Crystal, Symmetry, Method, Result
antifluorite Rb2S, Fm-3m, r2SCAN+rVV10, theoretical energy band gap 2.28 eV
Ba6RhAu, C2/m, r2SCAN+rVV10, light transmittance τv of a 10 nm layer 45 %; width of the hyperbolic frequency range 0.00 eV; mean imaginary dielectric constant ε₂ due to interband transitions at wavelengths of 800 to 2500 nm 23
AgAl7, R-3m, r²SCAN, Ag-site Vzz 0.95 ×10²¹ V/m²; asymmetry parameter of the electric field gradient at Ag 0.00
cubic ScMnZn4, "F-43m, #216", r²SCAN, Sc 3d partial density of states at the Fermi level per eV per Sc atom 0.87; Mn 3d partial density of states at the Fermi level per eV per Mn atom 0.75; Zn 3d partial density of states at the Fermi level per eV per Zn atom 0.011
Co2P, Pnma, r²SCAN, 450 nm reflectance 49 %; 550 nm reflectance 51 %; 633 nm reflectance 52 %; 650 nm reflectance 52 %
tetragonal SnSbO4, "I4_1md, #109", r²SCAN, theoretical energy band gap 0.00 eV
monoclinic C15H10AgN5O4, "P2_1, #4", r2SCAN+rVV10, NN N–H separation 1.02 Å; NN C–H separation 1.08 Å; NN C–N separation 1.16 Å; NN C–O separation 1.23 Å; NN O–N separation 1.24 Å; nearest-neighbour C–C distance 1.38 Å
TiNi15Zn4, P4/mmm, r²SCAN, atomic volume 11.1 Å3/atom
monoclinic TlMgF5, "C2/c, #15", r²SCAN, effective mass of electrons 0.64 m0
rhombohedral Hg3HfO2F6, "R-3m, #166", r2SCAN+rVV10, NN Hf–F separation 2.00 Å; NN Hg–O separation 2.10 Å
triclinic LiTl2GdCl6, "P-1, #2", r2SCAN+rVV10, mean Bader basin volume V_Bader of Li 3.6 Å^3; mean Bader basin volume V_Bader of Tl 31.6 Å^3; mean Bader basin volume V_Bader of Gd 15.7 Å^3; mean Bader basin volume V_Bader of Cl 30.3 Å^3
rhombohedral La3BiO6, "R-3, #148", r²SCAN, effective mass of electrons 3.30 m0